First-principles data

crystal & case & theory & remark & result \\
\hline
amorphous SiO$_2$ surface with an OH density of 4.1 nm⁻² & reaction [C6H4N3]* + HfCp(NMe2)3 → NMe2* + [C6H4N3]Hf(C5H5)(NMe2)2 (HfCp(NMe2)3 = (cyclopentadienyl)tris(dimethylamido)hafnium) at a full inhibitor layer of benzotriazole (bound by benzotriazole + OH* → C6H4N3* + H2O; 2.1 per nm²), less one molecule per cell,, 1.45 nm² surface unit cell, gas-phase pressure of 10 Pa & transition-state theory on optB88-vdW//r²SCAN+rVV10 & not checked against measurements; an unconfirmed saddle; one patch of a glass that a learned potential made; the reference layer relaxed to a lower form; the slab has a lower form; with estimated vibrations & log10 of the rate constant from the adsorbed state in s⁻¹ at 250 °C 0.9 \\
hydroxylated monoclinic ZrO$_2$($\bar{1}$11) with 4.5 bridging OH nm⁻² & reaction Ru(chd)(CO)3 → RuC9H8O3* (in which its C bonds to the surface's O; Ru(chd)(CO)3 = tricarbonyl(1,3-cyclohexadiene)ruthenium), 1.33 nm² surface unit cell, gas-phase pressure of 10 Pa & transition-state theory on rev-vdW-DF2//r²SCAN+rVV10 & this method missed its lab check on sticking probabilities; with estimated vibrations & log10 of the rate constant from the adsorbed state in s⁻¹ at 250 °C 2.6 \\
amorphous InGaZnO4 with 6.9 OH per nm² & reaction [C4H9S]* + Hf(NMe2)4 → NMe2* + [C4H9S]Hf(NMe2)3 (Hf(NMe2)4 = tetrakis(dimethylamido)hafnium) at a full inhibitor layer of butanethiol (bound by BuSH + OH* → C4H9S* + H2O; 5.2 per nm²), less one molecule per cell,, 1.16 nm² cell, gas at 10 Pa & transition-state theory on HSE06-D3(BJ)//r²SCAN+rVV10 & not checked against measurements; from a constrained structure, not a true saddle; one patch of a glass that a learned potential made; the slab has a lower form; with estimated vibrations & log10 of the rate constant from the adsorbed state in s⁻¹ at 250 °C -6.6 \\
NH$_2$/NH-terminated amorphous Si$_3$N$_4$ (4.3 NH$_2$/nm², 4.3 NH/nm²) & reaction [C5HF6O2]* + Hf(NMe2)4 → NMe2* + [C5HF6O2]Hf(NMe2)3 (Hf(NMe2)4 = tetrakis(dimethylamido)hafnium) at a full inhibitor layer of hexafluoroacetylacetone (enol) (bound by Hhfac + NH2* → C5HO2F6* + NH3; 1.7 per nm²), 1.16 nm² surface unit cell, gas-phase pressure of 10 Pa & transition-state theory on rev-vdW-DF2//r²SCAN+rVV10 & not checked against measurements; its edge-sharing tetrahedra may be unusually reactive; one patch of a glass that a learned potential made; the slab has a lower form; with estimated vibrations & log10 of the rate constant from the adsorbed state in s⁻¹ at 250 °C -12.0 \\
amorphous HfO2 with 6.7 OH per nm² & reaction O-H* + Hf(MeCp)2Me(OMe) → O-Hf(MeCp)2(OMe)* + CH4 (Hf(MeCp)2Me(OMe) = methoxo(methyl)bis(methylcyclopentadienyl)hafnium) at a full inhibitor layer of acetic acid (bound by AcOH + OH* → C2H3O2* + H2O; 6.7 per nm²), less one molecule per cell,, 1.19 nm² cell, gas at 10 Pa & transition-state theory on optB88-vdW//r²SCAN+rVV10 & not checked against measurements; a lower path may exist; a spectator ligand has slipped on or left its metal; a surface atom is drawn up, over an unknown barrier; an unconfirmed saddle; one patch of a glass that a learned potential made; with estimated vibrations & log10 of the rate constant from the adsorbed state in s⁻¹ at 250 °C -5.8 \\
clean W(110) surface & reaction [C2H5O]* + Mo(CO)6 → [C2H5O]Mo(CO)5* + CO at a full inhibitor layer of ethanol (bound by EtOH → C2H5O* + ½ H2; 6.7 per nm²), less one molecule per cell,, 1.48 nm² surface unit cell, gas-phase pressure of 10 Pa & transition-state theory on rev-vdW-DF2//r²SCAN+rVV10 & not checked against measurements; from a constrained structure, not a true saddle; the reference layer relaxed to a lower form; with estimated vibrations & log10 of the rate constant from the adsorbed state in s⁻¹ at 250 °C -28.4 \\
bare Mo(110) & reaction GaMe3 → GaMe2* + Me* (GaMe3 = trimethylgallium) at a full inhibitor layer of aniline (bound by aniline → C6H6N* + ½ H2; 2.6 per nm²), less one molecule per cell,, 1.54 nm² cell, gas at 10 Pa & transition-state theory on optB88-vdW//r²SCAN+rVV10 & not checked against measurements; from a constrained structure, not a true saddle; with estimated vibrations & log10 of the rate constant from the adsorbed state in s⁻¹ at 250 °C 13.0 \\
clean Cu(111) surface & reaction HfCp(NMe2)3 → Hf(C5H5)(NMe2)2* + NMe2* (HfCp(NMe2)3 = (cyclopentadienyl)tris(dimethylamido)hafnium) at a full inhibitor layer of pyrrole (bound by pyrrole → C4H4N* + ½ H2; 4.0 per nm²), 1.48 nm² surface unit cell, gas-phase pressure of 10 Pa & transition-state theory on rev-vdW-DF2//r²SCAN+rVV10 & not checked against measurements; an unconfirmed saddle; the inhibitors move aside, over an unknown barrier; with estimated vibrations & log10 of the rate constant from the adsorbed state in s⁻¹ at 250 °C -4.5 \\
bare TiN(100) & reaction imidazole → C3H3N2* + H* (by C-H scission, with the H going to the surface's N), 1.16 nm² cell, gas at 10 Pa & transition-state theory on optB88-vdW//r²SCAN+rVV10 & r2SCAN+rVV10 missed its lab check on sticking probabilities; its electronic state is in doubt; with estimated vibrations & log10 of the rate constant from the adsorbed state in s⁻¹ at 250 °C 2.6 \\
a-TiO$_2$ with 4.1 OH groups per nm² after chemisorption of Ru(DMBD)(CO)$_3$ as Ru(DMBD)(CO)$_2$* with loss of CO & reaction Ru(dmbd)(CO)2* + H2 → Ru(dmbd)(CO)(H2)* + CO, 1.46 nm² surface unit cell, gas-phase pressure of 10 Pa & transition-state theory on HSE06-D3(BJ)//r²SCAN+rVV10 & not checked against measurements; one patch of a glass that a learned potential made; the ligand could probably leave far faster unaided; with estimated vibrations & log10 of the rate constant from the adsorbed state in s⁻¹ at 250 °C -2.9 \\
model native oxide of W: a-WO$_3$, 4.1 OH nm⁻² & reaction hexyne → C6H9* + H* (by C-H scission; hexyne = 3-hexyne), 1.46 nm² surface unit cell, gas-phase pressure of 10 Pa & transition-state theory on HSE06-D3(BJ)//r²SCAN+rVV10 & r2SCAN+rVV10 missed its lab check on sticking probabilities; a lower path may exist; a spin crossing wasn't calculated; its electronic state is in doubt; one patch of a glass that a learned potential made; with estimated vibrations & log10 of the rate constant from the adsorbed state in s⁻¹ at 250 °C -5.4 \\
clean Ru(0001) surface & reaction [C2H5S]* + Hf(NMe2)4 → NMe2* + [C2H5S]Hf(NMe2)3 (Hf(NMe2)4 = tetrakis(dimethylamido)hafnium) at a full inhibitor layer of ethanethiol (bound by EtSH → C2H5S* + ½ H2; 6.3 per nm²), less one molecule per cell,, 1.57 nm² surface unit cell, gas-phase pressure of 10 Pa & transition-state theory on optB88-vdW//r²SCAN+rVV10 & not checked against measurements; from a constrained structure, not a true saddle; with estimated vibrations & log10 of the rate constant from the adsorbed state in s⁻¹ at 250 °C -24.3 \\
amorphous Al$_2$O$_3$ surface with an OH density of 7.2 nm⁻² & reaction O-[C4H12NSi]* + WCl5 → O-WCl4* + [C4H12NSi]Cl at a full inhibitor layer of bis(dimethylamino)dimethylsilane (bound by SiMe2(NMe2)2 + H* → SiC4H12N* + C2H7N; 1.8 per nm²), less one molecule per cell,, 1.11 nm² surface unit cell, gas-phase pressure of 10 Pa & transition-state theory on optB88-vdW//r²SCAN+rVV10 & not checked against measurements; an unconfirmed saddle; one patch of a glass that a learned potential made; other bonds change too; the slab has a lower form; with estimated vibrations & log10 of the rate constant from the adsorbed state in s⁻¹ at 400 °C 6.7 \\
amorphous Ta$_2$O$_5$ surface with an OH density of 4.7 nm⁻² & reaction Hf(NMe2)4 → Hf(NMe2)3* + NMe2* (Hf(NMe2)4 = tetrakis(dimethylamido)hafnium), 1.27 nm² surface unit cell, gas-phase pressure of 10 Pa & transition-state theory on rev-vdW-DF2//r²SCAN+rVV10 & this method missed its lab check on sticking probabilities; crowded by its periodic images; one patch of a glass that a learned potential made; the slab has a lower form; with estimated vibrations & log10 of the rate constant from the adsorbed state in s⁻¹ at 250 °C 8.8 \\
bare Pt(111) & reaction Mo(MeCp)(CO)2(NO) → Mo(MeCp)(CO)2* + NO* (Mo(MeCp)(CO)2(NO) = dicarbonyl(methylcyclopentadienyl)(nitrosyl)molybdenum), 1.07 nm² cell, gas at 10 Pa & transition-state theory on rev-vdW-DF2//r²SCAN+rVV10 & this method missed its lab check on sticking probabilities; its electronic state is in doubt & log10 of the rate constant from the adsorbed state in s⁻¹ at 250 °C 11.3 \\
amorphous MoO$_3$ with 4.1 × 10¹⁴ OH/cm² (model of Mo native oxide) & reaction H2 → H* + H*, 1.46 nm² surface unit cell, gas-phase pressure of 10 Pa & transition-state theory on HSE06-D3(BJ)//r²SCAN+rVV10 & r2SCAN+rVV10 missed its lab check on barriers; one patch of a glass that a learned potential made; with estimated vibrations & log10 of the rate constant from the adsorbed state in s⁻¹ at 250 °C -4.6 \\
model native oxide of Cu: Cu$_2$O(100), bridging OH coverage 5.6 per nm² & reaction O-H* + MoCl5 → O-MoCl4* + HCl at a full inhibitor layer of aniline (bound by aniline + OH* → C6H6N* + H2O; 4.2 per nm²), 1.43 nm² surface unit cell, gas-phase pressure of 10 Pa & transition-state theory on HSE06-D3(BJ)//r²SCAN+rVV10 & not checked against measurements; its electronic state is in doubt; the adsorbed precursor is ionized, so this holds only at about one per cell; with estimated vibrations & log10 of the rate constant from the adsorbed state in s⁻¹ at 400 °C -3.7 \\
bare Pnma-NiSi(010) (b < a, c) & reaction HfCl4 → HfCl3* + Cl* at a full inhibitor layer of butanethiol (bound by BuSH → C4H9S* + H*; 4.4 per nm²), 1.13 nm² surface unit cell, gas-phase pressure of 10 Pa & transition-state theory on rev-vdW-DF2//r²SCAN+rVV10 & not checked against measurements; from a constrained structure, not a true saddle; the slab has a lower form; with estimated vibrations & log10 of the rate constant from the adsorbed state in s⁻¹ at 250 °C 2.2 \\